At the HSE06 + Boltzmann transport with a constant relaxation time level, Hf₂CuGe₄ (Cmcm) (DFT-r2SCAN optimised structure, c_0 < a_0 < b_0) (remark: the same calculation in r2SCAN missed its lab check on Hall coefficients for a constant mean free path; a component's sign depends on the scattering that is assumed; so anisotropic that a polycrystal's value can lie far from the mean) shows a 295 K ordinary Hall coeff. (low field, B along a, − for electrons, + for holes) of 9.43 ×10⁻¹⁰ m³/C, an ordinary R_H (B ∥ b, B → 0, 295 K) of -0.150 ×10⁻¹⁰ m³/C, a low-field ordinary Hall coefficient R_H at 295 K for B ∥ c of 7.32 ×10⁻¹⁰ m³/C and a directionally averaged low-field Hall coefficient R_0 at T = 295 K of 5.54 ×10⁻¹⁰ m³/C.